DFT results

Calculations on Ba2YAlO5 in Imma (on the lattice of Ba2InAlO5) with DFT-HSE06 yield a calculated smallest direct gap of 4.619 eV.
With HSEsol, we obtain for cubic ScAgCd₂ in Fm3̄m ((111) in-plane biaxial strain of +1.6%, no out-of-plane cell relaxation) a lowest ω_opt(Γ) (< 0 if imaginary) of 97.06 cm-1.